DFT results

formula; functional; remark; threshold voltage shift [V]; additional thickness [Å]; per-cation energy referenced to the corresponding crystalline oxide [eV]
amorphous-SiO2/mostly crystalline HfO2 interface with an oxide layer of Mg and Tm in a 50:50 ratio at a dose of 3.6×10¹⁴ cations per cm²; DFT (r2SCAN); "a learned potential made the glass; this method failed its lab check"; -0.260; 1.033; 0.221
amorphous SiO2/largely crystalline HfO2 with an oxide layer of 75% Ti and 25% V; DFT (r2SCAN); a learned potential made the glass; -0.180; 2.773; 0.070
amorphous SiO2/largely crystalline HfO2 with an oxide layer of 50% La and 50% Na; DFT (r2SCAN); a learned potential made the glass; -1.167; 2.212; -0.895
SiO2(amorphous)/HfO2(largely crystalline) with a layer of 75% Mo–25% Ta mixed oxide; DFT (r2SCAN); a learned potential made the glass; -0.420; 4.198; 0.000
amorphous SiO2/largely crystalline HfO2 with an oxide layer of 75% Sn and 25% Tm; DFT (r2SCAN); a learned potential made the glass; -0.070; 2.736; 0.660
amorphous SiO2/largely crystalline HfO2 with an oxide layer of 50% Cs and 50% Te; DFT (r2SCAN); a learned potential made the glass; -1.445; 3.828; -1.342
SiO2(amorphous)/HfO2(largely crystalline) with a layer of 75% Ag–25% Mg mixed oxide; DFT (r2SCAN); a learned potential made the glass; -0.831; 1.841; 0.087
SiO2(amorphous)/HfO2(largely crystalline) with a layer of 75% La–25% Tc mixed oxide; DFT (r2SCAN); a learned potential made the glass; -0.511; 3.617; -0.428
SiO2(amorphous)/HfO2(largely crystalline) with a layer of 75% Ca–25% Sr mixed oxide; DFT (r2SCAN); a learned potential made the glass; -0.994; 2.141; -0.762
SiO2(amorphous)/HfO2(largely crystalline) with a layer of 50% Be–50% Tm mixed oxide; DFT (r2SCAN); a learned potential made the glass; -0.060; 1.783; 0.303
SiO2(amorphous)/HfO2(largely crystalline) with a layer of 75% Mg–25% Sr mixed oxide; DFT (r2SCAN); a learned potential made the glass; -0.595; 1.719; -0.273
SiO2(amorphous)/HfO2(largely crystalline) with a layer of 50% Ce–50% Ti mixed oxide; DFT (r2SCAN); a learned potential made the glass; -0.348; 2.732; 0.350